| Compound | Space group | System | Theory | Result |
|---|---|---|---|---|
| niobium nitride NbN | P-6m2 | Sc on the Nb site | DFT (r2SCAN) | QTAIM atomic charge q(Sc) 1.63 e; Sc site moment, m(Sc) 0.07 μ_B; defect relaxation volume 0.3 Å^3; shortest scandium-nitrogen distance 2.27 Å; shortest scandium-niobium distance 2.87 Å |
| hafnium zirconium oxide HfZrO4 | Pc | H interstitial next to Sc on the Hf site, polar orthorhombic phase, Hf and Zr in alternate (001) planes, charge -2, atom: Sc with 7 O at 2.13 to 2.41 Å, part of the defect | DFT (r2SCAN) | Sc Bader charge q (ground state) 2.12 e |